AgPt2Se3 (P-3m1)
functional: r²SCAN+rVV10
net moment: 0.00 μB/atom

rhombohedral BaSrTeSe (No. 160)
functional: HSE06+D3
theoretical band gap: 2.32 eV

rhombohedral CoAl7O12 (No. 148)
functional: r2SCAN
energy of formation: -3.05 eV/atom

Ge11S2 (Cmcm)
functional: HSE06
energy of formation: -0.06 eV/atom

hexagonal LaC9 (No. 189)
functional: r²SCAN+rVV10
shear modulus: 96 GPa
Young's modulus: 236 GPa

monoclinic CsGaPo2 (No. 15)
functional: HSE06
theoretical band gap: 1.28 eV

tetragonal PdTi39N40 (No. 87)
functional: r2SCAN
volume: 9.5 Å³/atom

tetragonal La3Co4Si2B2I (No. 119)
functional: r2SCAN
net moment: 0.00 μB/atom

triclinic Ba2PdH4 (No. 1), (01-2)-oriented surface
functional: r²SCAN+rVV10
surface energy: 0.65 J/m2

trigonal Li2Ni4O5 (No. 164)
functional: r²SCAN+U+rVV10
density: 5.73 g/cm³
energy above competing phases: 15 meV/atom

tetragonal GeSi8C9 (No. 119)
functional: r²SCAN+rVV10
energy of formation: -0.25 eV/atom

monoclinic CaSi2S5 (No. 12)
functional: HSE06
theoretical band gap: 2.68 eV